Computed values

We ran r2SCAN+rVV10 on ordered In0.875Al0.125Sb (No. 216) (at 300 K) and found that its lattice thermal conductivity is 11 W/(m K), its isotopically pure lattice thermal conductivity is 11 W/(m K), its lattice thermal conductivity in 100 nm grains is 4.0 W/(m K), its lattice thermal diffusivity is 9.5 mm²/s, its isochoric heat capacity is 1.17 MJ/(m³ K) and its heat capacity weighted anharmonic linewidth percent of frequency is 0.87.
When ordered Mg0.5Zn0.5Se0.5S0.5 (No. 160) is calculated with DFT (r2SCAN), the vibrational free energy (50 K) is 37 meV/atom, the vibrational free energy (100 K) is 33 meV/atom, the vibrational free energy (200 K) is 17 meV/atom, the vibrational free energy (298 K) is -11 meV/atom, the vibrational free energy (600 K) is -135 meV/atom and the vibrational free energy (1000 K) is -359 meV/atom.
We ran DFT (r2SCAN) on α-barium aluminum pentafluoride and found that its elastic constant (C44) is 27.2 GPa, its elastic constant (C55) is 26.4 GPa and its elastic constant (C66) is 45.5 GPa.
We ran r2SCAN+rVV10 on Sc4GeTe4 (C2/m) and found that its rms displacement along one axis at 0 K (Sc) is 0.048 Å, its rms displacement along one axis at 0 K (Ge) is 0.040 Å and its rms displacement along one axis at 0 K (Te) is 0.038 Å.
When LaInF6 (No. 225) is calculated with DFT (r2SCAN), the strongest infrared line is 459 cm-1, the strongest infrared line's intensity is 1882 km/mol, the total infrared intensity is 2498 km/mol and the highest polar longitudinal frequency is 563 cm-1.
We ran DFT (r2SCAN) on MgBeS2 (No. 8) and found that its largest Pockels coefficient is 0.93 pm/V, its largest n3r is 8.44 pm/V and its largest n3r over the permittivity along the field is 1.11 pm/V.
We ran DFT (r2SCAN) on tetragonal LaVO4 (I41/amd) (at 600 K) and found that its lattice thermal conductivity is 4.0 W/(m K), its isotopically pure lattice thermal conductivity is 4.0 W/(m K), its lattice thermal conductivity in 100 nm grains is 3.3 W/(m K), its lattice thermal diffusivity is 1.6 mm²/s, its isochoric heat capacity is 2.49 MJ/(m³ K) and its heat capacity weighted anharmonic linewidth percent of frequency is 4.1.
We ran r2SCAN + spin-orbit coupling on holes in InTeS (P21/c) (remark: The undoped crystal's own electrons and holes change the coefficient by 10 μV/K or more up to 10¹⁹ per cm³ at 300 K, up to 10²⁰ at 600 K and up to 10²⁰ at 900 K, and the second set's often at heavier doping and lower temperature too. Those values hang on the gap, and on giving electrons and holes the same relaxation time. r2SCAN usually makes a gap too narrow. HSE06 gives these bands a gap of 0.46 eV) and found that its Seebeck coefficient at 600 K (doping 1e+18 per cm³) is 38 μV/K, its Seebeck coefficient at 600 K (doping 1e+19 per cm³) is 85 μV/K, its Seebeck coefficient at 600 K (doping 1e+20 per cm³) is 240 μV/K and its Seebeck coefficient at 600 K (doping 1e+21 per cm³) is 90 μV/K.
When BaAg2GeSe2S2 (No. 5) is calculated with r2SCAN+rVV10 (remark: without LO-TO splitting), the highest zone-center phonon frequency is 381 cm⁻¹.
When Nb3Co2Si (No. 227) is calculated with DFT (r2SCAN) (remark: without LO-TO splitting), the highest zone-center phonon frequency is 401 cm⁻¹.
When Hf3Cu4Si2 (No. 189) is calculated with DFT (r2SCAN), the superconducting temperature at other mu star (0.10) is 0.00 K and the superconducting temperature at other mu star (0.16) is 0.00 K.
When lead sulphide (PbS) (No. 63) is calculated with HSE06 + spin-orbit coupling, the undoped carriers of each sign (600 K) is 1.4e+14 per cm³ and the undoped carriers of each sign (900 K) is 2.5e+16 per cm³.